[hybrid DFT (HSE06)] CdAg4Ge2S7 (space group Cc, No. 9), germanium-site boron (B_Ge) (site 2 of 2), substitution level 1/4: calculated widest gap near the Fermi level = 1.993 eV, calculated gap between filled and empty levels = 0.000 eV
[hybrid DFT (HSE06)] CuTl2AsO4 (space group P21, No. 4), arsenic-site antimony (Sb_As), substitution level 1/4: calculated widest gap near the Fermi level = 2.967 eV, calculated gap between filled and empty levels = 2.967 eV